With r2SCAN+rVV10 with HSE06 band edges, we obtain for P6_3/mmc WS2(0001) with an Im-3m Na(110) overlayer (remark: this method failed a lab check: a barrier's change between two metals on one substrate) an electron barrier of 0.42 eV and a hole barrier of 1.08 eV. With r2SCAN+rVV10 with HSE06 band edges, we obtain for P-3m1 PtSe2(0001) on P42/mnm TiO2(110) (remark: this method failed a lab check: a barrier's change between two metals on one substrate) an electron barrier of 0.64 eV and a hole barrier of 2.73 eV. With r2SCAN+rVV10 with HSE06 band edges, we obtain for the Sc(0001)–HfO2(101) (tetragonal zirconia structure) interface an electron barrier of 1.40 eV. Calculations on Tm on GaSb(110) with r2SCAN with HSE06 band edges (remark: this method failed a lab check: a barrier's change between two contacts on one III–V crystal; this method failed a lab check: a barrier's change between two nitrides or other such compounds on Si or Ge; 4f levels left out) yield an electron barrier of 0.20 eV and a hole barrier of 0.33 eV. Calculations on GdB6 on 6H-SiC(0001) with r2SCAN with HSE06 band edges (remark: this method failed its lab check; 4f levels left out) yield an electron barrier of 0.17 eV and a hole barrier of 2.74 eV. With r2SCAN+rVV10 with HSE06 band edges, we obtain for Fm-3m Ba2MgWO6(100) with a Fd-3m ScNi2(111) overlayer (remark: this method failed a lab check: a barrier's change between two metals on one substrate) an electron barrier of 0.45 eV and a hole barrier of 3.84 eV. With r2SCAN+rVV10 with HSE06 band edges, we obtain for R3m InSe(0001) with a Pmmn Cu3Al(100) overlayer (remark: this method failed a lab check: a barrier's change between two metals on one substrate) an electron barrier of -0.13 eV and a hole barrier of 1.26 eV. With r2SCAN+rVV10 with HSE06 band edges, we obtain for the Bi(0001)–ZrSiO4(101) (zircon structure) interface an electron barrier of 3.35 eV. Calculations on the Re(0001)–Zr-ended SrZrO3(101) (orthorhombic perovskite structure) interface with r2SCAN+rVV10 with HSE06 band edges yield an electron barrier of 1.98 eV. With r2SCAN with HSE06 band edges, we obtain for Sc on BeTe(110) (remark: this method failed a lab check: a barrier's change between two contacts on one III–V crystal; this method failed a lab check: a barrier's change between two nitrides or other such compounds on Si or Ge) an electron barrier of 1.17 eV and a hole barrier of 1.24 eV. Calculations on Mo3Ga in contact with Cd2SeTe(001) with r2SCAN with HSE06 band edges (remark: this method failed its lab check) yield an electron barrier of 0.13 eV and a hole barrier of 0.97 eV. Calculations on ErAu2 in contact with c-BN(001) with r2SCAN with HSE06 band edges (remark: this method failed its lab check; 4f levels left out) yield an electron barrier of 3.04 eV and a hole barrier of 2.74 eV.